Compound	Symmetry	Case	Functional	Remark	Result
Rb2PdF6	P-3m1	-	vdW-DF2	-	frequency of the lowest Γ-point optical mode (negative values denote imaginary frequencies) 73.08 1/cm
In3AlAs2Sb2	Fmm2	-	r2SCAN	doubtful: the gap is so narrow that the bands may be inverted	CBM effective mass 0.03 mₑ
Sn5SSeTe3	Cm, #8	in the Ge5SSeTe3 lattice	PET-MAD-S 1.6 (machine-learned potential)	-	frequency of the lowest Γ-point optical mode (negative values denote imaginary frequencies) 45.50 1/cm
potassium barium molybdenum oxide K2BaMo2O8	R-3m, #166	-	HSE06	-	ΔEf -2.33 eV/atom
indium manganese vanadium hydride InMnVH6	P312, #149	-	LDA	-	density of states within about 0.2 eV of the Fermi energy 0.506 states/eV per atom; highest spin moment of any atom 0.001 Bohr magnetons
barium strontium lead telluride BaSrPb4Te6	C2/m, #12	uniaxial ε_[010] = -3.6%, ε⊥ = 0	HISS+SOC	doubtful: the step to a band edge, which was taken from another method's bands, may not hold here	calculated band gap 1.00 eV
CsCl-type NiAl	-	-	r2SCAN	without LO-TO splitting	highest optical phonon frequency at Γ 309 1/cm
Ti-Mo-Pt compound Ti2MoPt	P4/mmm, #123	-	r2SCAN	-	calculated band gap 0.00 eV
Ta-Mo-W compound TaMoW2	Fm-3m, #225	-	r2SCAN	-	calculated density 16.47 g cm⁻³; avg. NN distance rNN 2.763 angstrom; lattice parameter a 6.382 angstrom; Mo-site bond length averaged over the 8 nearest neighbours 2.763 angstrom
LiAlSe2O8	C2/m, #12	-	SevenNet-0 (machine-learned potential)	-	B0 36 GPa
BaScSe2	R-3m	-	HSE06	without LO-TO splitting	highest optical phonon frequency at Γ 222 1/cm
YLuInO2	I4mm	-	HSE06	without LO-TO splitting	highest optical phonon frequency at Γ 573 1/cm